DFT results

| Formula | Symmetry | Case | Method | Lowest of the three local vibrational mode energies of He (host atoms fixed) [meV] | Energy quantum of the second-highest of the three localised helium vibrations with the host held fixed [meV] | Highest of the three localised-mode energies of helium (frozen host) [meV] |
|---|---|---|---|---|---|---|
| cubic Rh | Fm-3m | He at a vacancy trap site, helium with 12 Rh in its first coordination shell | DFT (r2SCAN) | 53 | 53 | 53 |
| cubic RuAl | Pm-3m | He bound to the Al vacancy, 7 Al and 7 Ru around He, with one Ru hop giving V_Ru + Ru_Al | DFT (r2SCAN) | 54 | 54 | 59 |